Simulation summary

1. FeMoV₃Ti₃ in R3, 1 + 1 superlattice: r2SCAN meta-GGA computed electronic band gap 0.0 eV
2. Cs2MnCdBr6 in P-3m1, 1 + 1 superlattice: SOGGA computed electronic band gap 1.9 eV